DFT results

Q: What does DFT (r2SCAN) give for the C–C interstitial–interstitial complex in Cu in Fm-3m (supercell of 108 sites, pair distance 3.79 Å, 1 shared host neighbour, each C with 6 neighbouring Cu) (remark: not checked against measurements)?
A: The binding energy Eb (positive values indicate an attractive interaction) is 0.137 eV.